Simulation summary

a relaxation time of 10 fs in r2SCAN predicts that rhombohedral BiLiTe2 (space group #166) (temperature: 300, doping: 19) has an n-type PF_max (300 K, τ = 10 fs) of 36.3 μW/(cm K²) and a p-type PF_max (300 K, τ = 10 fs) of 44.3 μW/(cm K²). r2SCAN+U predicts that Li3MoF6 (space group P21/c) has a mean atomic volume of 10.5 Å³/atom. HSE06 predicts that monoclinic TiBeNa2O4 (space group #7) has a calculated band gap of 6.07 eV. r2SCAN+rVV10 gives rhombohedral PtTe (space group #166) a total magnetic moment per atom of 0.00 μB per atom. r2SCAN predicts that monoclinic Ge2SiSe4 (space group #7) has an energy separation between the highest and second-highest valence bands at the VBM k-point of 0.96 eV, a smallest splitting between the lowest and next conduction bands near the conduction band minimum of 0.01 eV, a minimum splitting between the top two valence bands near the VBM of 0.64 eV, an absolute CBM offset between spin channels of 0.00 eV, an energy separation between the VBM and the opposite-spin valence band edge of 0.00 eV and an average effective mass of the heavier carrier of 0.86 mₑ. HSE06 predicts that RbClO4 (space group Pnma) has a calculated E_g^dir of 7.75 eV. r2SCAN, averaged at 300 K predicts that orthorhombic Rb2AsP2 (space group #69) has a ⟨m_h*⟩ of 0.84 mₑ. r2SCAN gives tetragonal LiRbSe (space group #129) an electronic contribution to the dielectric constant of 3.78. r2SCAN+rVV10 gives tetragonal Cd4CsAs2I3 (space group #115) a total magnetic moment per atom of 0.00 μB per atom. PBEsol predicts that cubic Be2PtRu (space group #225) has a formation enthalpy of -0.51 eV atom⁻¹. r2SCAN predicts that orthorhombic Hf2CeO6 (space group #29) has a mean atomic volume of 12.0 Å³/atom. r2SCAN+rVV10 predicts that tetragonal Zr3Lu7Sb7 (space group #129) has a mean atomic volume of 25.9 Å³/atom. r2SCAN predicts that triclinic RbHSeO3 (space group #1) has a formation enthalpy of -1.27 eV atom⁻¹. r2SCAN predicts that trigonal TiLi2N2 (space group #164) (remark: without LO-TO splitting) has an ω_max(Γ) of 699 1/cm. r2SCAN, averaged at 300 K predicts that delafossite copper scandium oxide (space group #166) has a ⟨m_h*⟩ of 2.23 mₑ. r2SCAN gives tetragonal Ir2CsP2 (space group #139) a formation enthalpy of -0.77 eV atom⁻¹.